First-principles data

PBEsol on HSE06 geometries run on bixbyite In2O3 in Ia-3, C on O's site, charge +3, spin 1/2, about C1 symmetry, nucleus: In with 6 O at 2.13 to 2.20 Å, 6.4 Å from the atom with the most spin (remark: this charge is never the stable one) finished: quadrupole coupling eQVzz/h of ¹¹⁵In = -114 MHz, net spin on the atom (in its Voronoi cell) = 0.005 electrons